Simulation summary

Within transition-state theory on rev-vdW-DF2//r2SCAN+rVV10 (no better than guessing on published processes), the initial uptake of tricarbonyl(trimethylenemethane)ruthenium after the inhibitor ethanol (100 Pa; a layer with a one-molecule gap in each cell wherever it stays) on bare TiN(100) surface relative to an amorphous Si3N4 surface with NH2 and NH densities of 4.3 and 4.3 nm⁻² (precursor supplied at 10 Pa) (remark: this method missed its lab check on sticking probabilities; first steps on ideal surfaces, not a film's selectivity; one patch of a glass that a learned potential made; the limits are for a further step that takes 1 s or no time; the slab has a lower form; this approach missed its lab check on selectivity; uptake on Si3N4 is rough; uptake on TiN(100) may be too low) is found to have a lower limit of log10 of the uptake rate on TiN(100) over that on Si3N4 (150 °C) of -23.2, a lower limit of log10 of the uptake rate on TiN(100) over that on Si3N4 (250 °C) of -21.3, a lower limit of log10 of the uptake rate on TiN(100) over that on Si3N4 (350 °C) of -19.9, a upper limit of log10 of the uptake rate on TiN(100) over that on Si3N4 (150 °C) of -9.1, a upper limit of log10 of the uptake rate on TiN(100) over that on Si3N4 (250 °C) of -6.4 and a upper limit of log10 of the uptake rate on TiN(100) over that on Si3N4 (350 °C) of -5.7.